Computed values

CdInGaSnAs₄ in #82 / LDA / E_mix (ref. CdIn₂SnAs₄ and CdGa₂SnAs₄, both I-42m): -2.281 meV atom⁻¹